Q: What does DFT-PBE give for Ir₂Ni₂GeSi₃ (space group Pm) (remark: doubtful: it includes the strain energy of another functional's geometry)?
A: The E_f is -0.51 eV/atom.

Task: estimate the rev-vdW-DF2 result for AsCoO₂S (space group Pmm2) (pressure: 4.5 GPa).
Answer: net magnetization 0.00 μB per atom

Task: estimate the r2SCAN+rVV10 result for orthorhombic SiS₂ (space group Ibam).
Answer: directional harmonic mean hole mass ⟨1/m_h*⟩⁻¹ 1.529 m_e

Task: estimate the LDA+SOC result for TiTa (space group Cmmm).
Answer: total density of states (TDOS) at E_F 1.699 states/eV per atom and average band velocity magnitude at E_F 3.587 10⁵ m/s